Calculated properties

formula	case	functional	remark	result
clean W(110)	reaction HfCl4 → HfCl3* + Cl* at a full inhibitor layer of dichlorodimethylsilane (bound by SiMe2Cl2 → SiC2H6* + 2 Cl*; 2.0 per nm²), in-plane cell area 1.48 nm², pressure of the gas 10 Pa	transition-state theory on r2SCAN+rVV10	not checked against measurements; from a constrained structure, not a true saddle; the inhibitors move aside, over an unknown barrier; with estimated vibrations	Arrhenius activation energy of the reaction from the adsorbed state (250 °C) 0.29 eV; log10 of the prefactor of the reaction from the adsorbed state in s⁻¹ (250 °C) 13.1; log10 of the rate constant of the reaction from the adsorbed state in s⁻¹ (250 °C) 10.3; log10 of the reverse rate constant in s⁻¹ (250 °C) 12.6; log10 of the forward rate per site in s⁻¹, ignoring the reverse reaction (250 °C) 4.1
amorphous SiO2 with 4.1 OH per nm²	reaction O-H* + Hf(NEtMe)4 → O-Hf(NEtMe)3* + HNEtMe (Hf(NEtMe)4 = tetrakis(ethylmethylamido)hafnium) at a full inhibitor layer of acetic acid (bound by AcOH + OH* → C2H3O2* + H2O; 3.4 per nm²), less one molecule per cell,, 1.45 nm² cell, gas at 10 Pa	transition-state theory on HSE06-D3(BJ)//r2SCAN+rVV10	not checked against measurements; from a constrained structure, not a true saddle; one patch of a glass that a learned potential made; the slab has a lower form; with estimated vibrations	Arrhenius activation energy of the reaction from the adsorbed state (250 °C) 0.14 eV; log10 of the rate constant of the reaction from the adsorbed state in s⁻¹ (250 °C) 11.8; log10 of the reverse rate constant in s⁻¹ (250 °C) -1.4; log10 of the reaction probability per collision (250 °C) -5.6
non-crystalline Al2O3 with 7.2 surface OH groups per square nanometer	reaction [C8H17S]* + MoO2Cl2 → Cl* + [C8H17S]MoO2Cl at a full inhibitor layer of 1-octanethiol (bound by OctSH + OH* → C8H17S* + H2O; 4.5 per nm²), less one molecule per cell,, in-plane cell area 1.11 nm², pressure of the gas 10 Pa	transition-state theory on HSE06-D3(BJ)//r2SCAN+rVV10	not checked against measurements; from a constrained structure, not a true saddle; one patch of a glass that a learned potential made; the slab has a lower form; the true top may be higher; with estimated vibrations	Arrhenius activation energy of the reaction from the adsorbed state (400 °C) 0.69 eV; log10 of the rate constant of the reaction from the adsorbed state in s⁻¹ (400 °C) 8.0; log10 of the reverse rate constant in s⁻¹ (400 °C) 10.1; log10 of the reaction probability per collision (400 °C) -1.0
clean Cu(111)	reaction Hf(NMe2)4 → C8H23HfN4* + H* (by C-H scission; Hf(NMe2)4 = tetrakis(dimethylamido)hafnium) at a full inhibitor layer of thiophene (bound by thiophene → C4H3S* + ½ H2; 4.7 per nm²), less one molecule per cell,, in-plane cell area 1.48 nm², pressure of the gas 10 Pa	transition-state theory on r2SCAN+rVV10	not checked against measurements; with estimated vibrations	Arrhenius activation energy of the reaction from the adsorbed state (250 °C) 1.23 eV; log10 of the prefactor of the reaction from the adsorbed state in s⁻¹ (250 °C) 9.9; log10 of the rate constant of the reaction from the adsorbed state in s⁻¹ (250 °C) -2.0; log10 of the reaction probability per collision (250 °C) -13.8